First-principles data

compound & space group & system & theory & remark & result & measured \\
\hline
Hf3SnO8 & Amm2 & - & r²SCAN & - & density ρ 9.753 g/cc; average distance from each atom to its closest neighbor 2.034 angstrom; unit-cell edge length a 3.546 angstrom; lattice constant b 7.162 angstrom; c 10.49 angstrom; ⟨d_NN⟩ (Sn site, 4-fold coordination) 2.042 angstrom & - \\
AlGa2In3P6 & P3m1, no. 156 & - & GGA-PBEsol & - & density ρ 4.237 g/cc; average distance from each atom to its closest neighbor 2.426 angstrom; unit-cell edge length a 3.992 angstrom; c 19.79 angstrom; ⟨d_NN⟩ (P site, 4-fold coordination) 2.456 angstrom & - \\
RhNiMo6 & Pm-3, no. 200 & biaxial ε_∥ = +1%, (110) plane & GGA-PBE & - & density ρ 10.08 g/cc; average distance from each atom to its closest neighbor 2.524 angstrom; shortest Ni–neighbor distance in the first coordination shell 2.748 angstrom; first-shell Ni bond distance (max.) 2.775 angstrom; strain perpendicular to the (110) plane -0.977 % & - \\
Cu2InScO4 & C2/m & - & GGA-PBEsol & - & density ρ 5.563 g/cc; average distance from each atom to its closest neighbor 1.899 angstrom; unit-cell edge length a 11.57 angstrom; lattice constant b 3.247 angstrom; c 5.654 angstrom; cell angle beta (conventional cell) 99.57 degrees & - \\
NbMnO4 & Cmmm, no. 65 & - & GGA-PBEsol & not the ground state & density ρ 5.283 g/cc; average distance from each atom to its closest neighbor 1.952 angstrom; unit-cell edge length a 6.476 angstrom; lattice constant b 6.935 angstrom; c 2.965 angstrom; ⟨d_NN⟩ (Mn site, 6-fold coordination) 2.008 angstrom & NbMnO4 (rutile, P42/mnm): density = 5.02 g/cm³ (293 K, pycnometry) \\
RuNi & P4/mmm & - & GGA-PBEsol & - & density ρ 11.14 g/cc; average distance from each atom to its closest neighbor 2.557 angstrom; unit-cell edge length a 2.557 angstrom; c 3.641 angstrom; ⟨d_NN⟩ (Ni site, 12-fold coordination) 2.563 angstrom & - \\
ordered AlP0.4As0.6 & R3m, no. 160 & - & GGA-PBEsol & - & density ρ 3.200 g/cc; average distance from each atom to its closest neighbor 2.403 angstrom; unit-cell edge length a 3.955 angstrom; c 48.45 angstrom; ⟨d_NN⟩ (Al site, 4-fold coordination) 2.423 angstrom & - \\
ZnFe3C & Pm-3m, no. 221 & biaxial ε_∥ = -0.8%, (001) plane & GGA-PBE & - & density ρ 7.591 g/cc; average distance from each atom to its closest neighbor 2.037 angstrom; shortest C–neighbor distance in the first coordination shell 1.877 angstrom; first-shell C bond distance (max.) 1.901 angstrom; strain perpendicular to the (001) plane 0.464 % & - \\
ordered Ga0.25Al0.75As & Cc, no. 9 & - & GGA-PBEsol & - & density ρ 4.087 g/cc; average distance from each atom to its closest neighbor 2.457 angstrom; unit-cell edge length a 13.91 angstrom; lattice constant b 8.029 angstrom; c 6.953 angstrom; cell angle beta (conventional cell) 109.5 degrees & - \\
Al3Sb & I4/mmm, no. 139 & - & GGA-PBEsol & - & density ρ 4.349 g/cc; average distance from each atom to its closest neighbor 2.927 angstrom; unit-cell edge length a 4.139 angstrom; c 9.034 angstrom; ⟨d_NN⟩ (Sb site, 12-fold coordination) 3.018 angstrom & - \\
CdCoSeTe & Cm & - & GGA-PBEsol & - & density ρ 6.146 g/cc; average distance from each atom to its closest neighbor 2.428 angstrom; unit-cell edge length a 7.095 angstrom; lattice constant b 4.149 angstrom; c 7.316 angstrom; cell angle beta (conventional cell) 108.5 degrees & - \\
TlI & Fm-3m, no. 225 & - & GGA-PBE & - & density ρ 6.091 g/cc; average distance from each atom to its closest neighbor 3.561 angstrom; unit-cell edge length a 7.122 angstrom; ⟨d_NN⟩ (I site, 6-fold coordination) 3.561 angstrom & TlI (Cmcm): density = 7.1 g/cm³ (298 K) \\